formula, symmetry, method, result
Ba₈O₁₅, No. 12, HSE06, theoretical min. direct gap 3.84 eV; density 5.65 g/cc; energy above the lowest-energy combination of other phases 1 meV per atom
magnesium tungsten nitride Mg₃WN₄, No. 31, HSE06, theoretical min. direct gap 5.00 eV